tetragonal TaSc2Ru3 [P4/mmm, #123] | PBEsol | elastic constant C33 328.9 GPa | elastic constant C44 74.14 GPa | Voigt-Reuss-Hill Poisson ratio ν_VRH 0.289 | polycrystalline longitudinal sound velocity 5.572 km s⁻¹ | vt (polycrystal) 3.035 km s⁻¹ | ΘD (elastic) 401.9 K
rhombohedral CdB2GeO6 [R-3, #148] | r2SCAN | elastic constant C33 185.0 GPa | elastic constant C44 51.83 GPa | Voigt-Reuss-Hill Poisson ratio ν_VRH 0.300 | polycrystalline longitudinal sound velocity 7.231 km s⁻¹ | vt (polycrystal) 3.864 km s⁻¹ | ΘD (elastic) 601.6 K
tetragonal SrTiPt [P4/nmm, #129] | PBEsol | elastic constant C33 54.29 GPa | elastic constant C44 25.09 GPa | free-carrier plasma energy averaged over all directions 3.369 eV | ħω_p,ab 4.002 eV | c-axis unscreened plasma energy 1.423 eV | direction-averaged resistivity scaling figure of merit (ρ0λ) 15.82 10⁻¹⁶ Ω m²
tetragonal ScAgF4 [P4/mmm, #123] | PBEsol | elastic constant C33 166.1 GPa | elastic constant C44 16.88 GPa | Voigt-Reuss-Hill Poisson ratio ν_VRH 0.348 | polycrystalline longitudinal sound velocity 5.358 km s⁻¹ | vt (polycrystal) 2.590 km s⁻¹ | ΘD (elastic) 373.2 K
tetragonal ordered Ta0.5Nb0.5SiAs [P4mm, #99] | PBEsol | elastic constant C33 343.6 GPa | elastic constant C44 82.75 GPa | free-carrier plasma energy averaged over all directions 2.241 eV | ħω_p,ab 2.165 eV | c-axis unscreened plasma energy 2.386 eV | direction-averaged resistivity scaling figure of merit (ρ0λ) 43.05 10⁻¹⁶ Ω m²
tetragonal YNbO4 [I41/amd, #141] | PBEsol | elastic constant C33 269.1 GPa | elastic constant C44 30.59 GPa | highest Γ-point phonon frequency of the simulation cell 898.4 cm⁻¹ | Voigt-Reuss-Hill Poisson ratio ν_VRH 0.358 | polycrystalline longitudinal sound velocity 6.370 km s⁻¹ | vt (polycrystal) 2.999 km s⁻¹
tetragonal Y4AgAl3 [I4/mmm, #139] | HSE06 | elastic constant C33 81.78 GPa | elastic constant C44 63.03 GPa | Voigt-Reuss-Hill Poisson ratio ν_VRH 0.279 | polycrystalline longitudinal sound velocity 4.884 km s⁻¹ | vt (polycrystal) 2.702 km s⁻¹ | ΘD (elastic) 311.8 K
tetragonal TaCr7 [I4/mmm, #139] | PBEsol | elastic constant C33 475.4 GPa | elastic constant C44 89.50 GPa | Voigt-Reuss-Hill Poisson ratio ν_VRH 0.313 | polycrystalline longitudinal sound velocity 6.633 km s⁻¹ | vt (polycrystal) 3.460 km s⁻¹ | ΘD (elastic) 503.6 K